First-principles data

Crystal	Symmetry	Case	Method	Result
NiRhIr2	I-4m2	-	PBEsol	lowest optical phonon at the zone centre (negative if imaginary) 146.4 cm⁻¹
NiCoBaAs2	I-4m2	-	SevenNet-0 (machine-learned potential)	lowest optical phonon at the zone centre (negative if imaginary) 53.57 cm⁻¹
KAsF6	R-3	-3% uniaxial strain along [0001]	r2SCAN	lowest optical phonon at the zone centre (negative if imaginary) 61.27 cm⁻¹; mean electronic relative permittivity 1.984; long-wavelength refractive index (mean over directions) 1.409; birefringence (extraordinary less ordinary index) 0.015
Au2Mg3	R-3m	-	r2SCAN	lowest optical phonon at the zone centre (negative if imaginary) 39.64 cm⁻¹
AgNaF2	P6_3/mmc	-	PBEsol	lowest optical phonon at the zone centre (negative if imaginary) 43.71 cm⁻¹; onset of strong absorption (10 per μm) 4.065 eV; reflectance at 589 nm 8.472 %; refractive index at 589 nm 1.820; extinction coefficient at 589 nm 0.035; refractive index at 193 nm 1.639
ScTaN2O	Pmc21	on the lattice of YTaN2O	r2SCAN	lowest optical phonon at the zone centre (negative if imaginary) 69.70 cm⁻¹; mean electronic relative permittivity 7.879; long-wavelength refractive index (mean over directions) 2.807
Au2LaSrP2	P-3m1	-1.2% uniaxial strain along [11-20]	PET-OMAD-S (machine-learned potential)	lowest optical phonon at the zone centre (negative if imaginary) 64.47 cm⁻¹
In3Ru	P4_2/mnm	+2.4% uniaxial strain along [110], other dimensions held	r2SCAN	lowest optical phonon at the zone centre (negative if imaginary) 48.44 cm⁻¹